Sr3Fe2Ge3O12 [Ia-3d] | r²SCAN+U | electron effective mass: 6.30 m_e
tetragonal Cs2InSn2Br7 [I4/mmm, #139] | r²SCAN+rVV10 | quadrupole coupling size (In): 0.861 MHz | highest NQR line (In): 0.144 MHz | field gradient Vzz (Sn): -0.61 ×10²¹ V/m² | field gradient's asymmetry (Sn): 0.00